DFT results

orthorhombic SrIrIn4 (Pmma), structure optimized with r2SCAN, axes chosen so that a > c > b by r2SCAN with spin–orbit coupling + Boltzmann transport with a constant mean free path (remark: not checked against measurements) -> [ρ(B) − ρ(0)]/ρ(0) (orbital, B ⊥ J, mean of three axes, Bλ = 100 T nm) 2.0 %, [ρ(B) − ρ(0)]/ρ(0) (orbital, B ⊥ J, mean of three axes, Bλ = 1000 T nm) 58 %, longitudinal orbital MR (three-axis average, field × mean free path = 100 T nm) 0.43 %, longitudinal orbital MR (three-axis average, field × mean free path = 1000 T nm) 9.2 %
Nb5Si3 (I4/mcm), r2SCAN structure by r2SCAN with spin–orbit coupling + Boltzmann transport with a constant mean free path (remark: not checked against measurements) -> [ρ(B) − ρ(0)]/ρ(0) (orbital, B ⊥ J, mean of three axes, Bλ = 100 T nm) 3.3 %, [ρ(B) − ρ(0)]/ρ(0) (orbital, B ⊥ J, mean of three axes, Bλ = 1000 T nm) 68 %, longitudinal orbital MR (three-axis average, field × mean free path = 100 T nm) 1.7 %, longitudinal orbital MR (three-axis average, field × mean free path = 1000 T nm) 27 %
orthorhombic TiIrSi (Pnma), relaxed using the r2SCAN functional, b the shortest axis and c the longest by HSE06 + Boltzmann transport with a constant mean free path (remark: not checked against measurements) -> [ρ(B) − ρ(0)]/ρ(0) (orbital, B ⊥ J, mean of three axes, Bλ = 100 T nm) 0.83 %, [ρ(B) − ρ(0)]/ρ(0) (orbital, B ⊥ J, mean of three axes, Bλ = 1000 T nm) 33 %, longitudinal orbital MR (three-axis average, field × mean free path = 100 T nm) 0.61 %, longitudinal orbital MR (three-axis average, field × mean free path = 1000 T nm) 20 %
cubic CsHgBr3 (Pm-3m), structure optimized with r2SCAN by HSE06 + Boltzmann transport with a constant mean free path (remark: not checked against measurements; without dispersion, so weakly bound layers or chains may lie too far apart; its Fermi surface is small, so slight doping could change this greatly) -> [ρ(B) − ρ(0)]/ρ(0) (orbital, B ⊥ J, mean of three axes, Bλ = 100 T nm) 4.3 %, [ρ(B) − ρ(0)]/ρ(0) (orbital, B ⊥ J, mean of three axes, Bλ = 1000 T nm) 100 %, longitudinal orbital MR (three-axis average, field × mean free path = 100 T nm) 0.19 %, longitudinal orbital MR (three-axis average, field × mean free path = 1000 T nm) 0.70 %